[PBE0] HgBaS2 (Pmc21): formation energy per atom = -1.35 eV/atom